## Hf2KLaO6 (space group Pmm2)
SevenNet-l3i5 (machine-learned potential) results
lowest optical phonon frequency at Γ (imaginary shown as negative): 42.93 cm-1

## SSeW (space group P-6m2), -3% biaxial strain in the (0001) plane
PBE+D3(BJ) results
lowest optical phonon frequency at Γ (imaginary shown as negative): 30.00 cm-1
relative permittivity εr (electronic contribution, averaged over directions): 12.70
zero-frequency electronic refractive index (directional average): 3.563

## AgF2Li (space group P4/mmm)
DFT-PBEsol results
lowest optical phonon frequency at Γ (imaginary shown as negative): -205.5 cm-1

## Al3GaO8Zn2 (space group Cm)
MACE-MPA-0+D3(BJ) (machine-learned potential) results
lowest optical phonon frequency at Γ (imaginary shown as negative): 105.9 cm-1

## O8SiSnZn4 (space group I-4), -1% biaxial strain in the (110) plane
DFT-PBEsol results
lowest optical phonon frequency at Γ (imaginary shown as negative): 75.47 cm-1

## CNTaV (space group P3m1)
SevenNet-0 (machine-learned potential) results
lowest optical phonon frequency at Γ (imaginary shown as negative): 20.16 cm-1

## B3CrTi (space group Cmcm)
SevenNet-0 (machine-learned potential) results
lowest optical phonon frequency at Γ (imaginary shown as negative): 119.3 cm-1

## Hf2ZrS6 (space group P-3m1), +0.75% uniaxial strain along [1-100]
r²SCAN+D3(BJ) results
lowest optical phonon frequency at Γ (imaginary shown as negative): 20.20 cm-1
relative permittivity εr (electronic contribution, averaged over directions): 7.658
zero-frequency electronic refractive index (directional average): 2.767

## HfN6W5 (space group P-31m)
MACE-MPA-0 (machine-learned potential) results
lowest optical phonon frequency at Γ (imaginary shown as negative): 86.31 cm-1

## Be2Cd2SeTe3 (space group R3m)
PET-MAD-S 1.6 (machine-learned potential) results
lowest optical phonon frequency at Γ (imaginary shown as negative): 30.67 cm-1

## GaAl2PAs2 (space group P3m1), -0.5% uniaxial strain along [0001]
DFT-PBEsol results
lowest optical phonon frequency at Γ (imaginary shown as negative): 59.83 cm-1
relative permittivity εr (electronic contribution, averaged over directions): 10.27
zero-frequency electronic refractive index (directional average): 3.205

## HfTiN2F2 (space group P-4m2)
DFT-PBEsol results
lowest optical phonon frequency at Γ (imaginary shown as negative): 22.24 cm-1
relative permittivity εr (electronic contribution, averaged over directions): 7.927
zero-frequency electronic refractive index (directional average): 2.816
Δn (ne − no): -0.187